Calculated properties

formula & symmetry & case & functional & remark & result \\
\hline
calcium copper oxide (CaCu$_{2}$O$_{3}$) & #59 & substitutional nitrogen on the oxygen site (N$_{O}$) (4-fold site), 1 out of 24 & PBEsol & - & density of states within about 0.4 eV of the Fermi level 0.290 states/eV per atom \\
Cs2InCrI5Cl & I4mm & - & HISS & not the ground state & magnetic moment 0.3 μB per atom \\
chalcopyrite CuInSe$_{2}$ & #122 & substitutional zinc on the copper site (Zn$_{Cu}$), 1 out of 10 & r2SCAN & - & calculated gap between filled and empty levels 0.000 eV \\
Bi2 Pb1 Po4 & #166 & free-standing 2D crystal, layer number N = 1 & LDA & - & cleavage energy 0.4 J/m² \\
intermetallic V$_{8}$W & #139 & - & r2SCAN & - & density of states within about 0.4 eV of the Fermi level 1.424 states/eV per atom \\
BiF3 & P-3c1 & (0001) surface, 10.7 Å film & HISS & - & calculated smallest direct gap 6.927 eV \\
niobium oxide (NbO) & #221 & substitutional tungsten on the niobium site (W$_{Nb}$), 8.33% W substitution & PBEsol+DMFT & - & largest lasting moment of a d shell in the paramagnet 0.119 μB; largest instantaneous moment of a d shell 1.594 μB \\
yttrium palladium silicide (Y$_{2}$Pd$_{5}$Si$_{2}$) & #123 & neutral interstitial argon atom (Ar$_{i}$), calculated in a cell of 36 atoms & r2SCAN+SOC & - & density of states within about 0.4 eV of the Fermi level 0.312 states/eV per atom \\
ordered Ba$_{0.75}$Sr$_{0.25}$Mg & #123 & neutral antisite barium on the magnesium sublattice (Ba$_{Mg}$) (14-fold site), calculated in a cell of 32 atoms & HSEsol & - & density of states within about 0.4 eV of the Fermi level 0.848 states/eV per atom \\
intermetallic FeCo$_{3}$Pd$_{2}$ (10$\bar{1}$0) & #164 & 6.8 Å thick film & HSE06 & - & magnetic moment 1.7 μB per atom \\
intermetallic AgCu$_{3}$Al$_{2}$ & #156 & - & PET-OMAD-S (machine-learned potential) & - & lowest optical phonon at the zone centre (negative if imaginary) 47.19 cm⁻¹ \\
lead tin sulfide (Pb$_{5}$Sn$_{2}$S$_{7}$) & #2 & - & SOGGA & doubtful: it includes the strain energy of another functional's geometry & formation energy -0.5 eV per atom \\
scandium zinc chromium oxide (ScZnCrO$_{4}$) & #74 & neutral antisite chromium on the scandium sublattice (Cr$_{Sc}$), calculated in a cell of 28 atoms & r2SCAN & - & mean outward shift of the defect site's first shell of neighbours -0.078 Å; largest shift of a host atom 0.093 Å \\
intermetallic ZrAuGa (010) & #62 & 8.0 Å thick film & HSE06 & - & density of states within about 0.2 eV of the Fermi level 0.609 states/eV per atom \\
intermetallic Nb$_{2}$Zn$_{3}$Ga & #166 & - & r2SCAN+SOC & - & density of states within about 0.4 eV of the Fermi level 0.406 states/eV per atom \\
intermetallic HfTa$_{2}$Al$_{2}$ & - & (100)-oriented film, slab thickness of about 11 Å, indexed in the ordered cell, Al atoms nearest the surface replaced with In & r2SCAN & - & density of states within about 0.2 eV of the Fermi level 0.870 states/eV per atom \\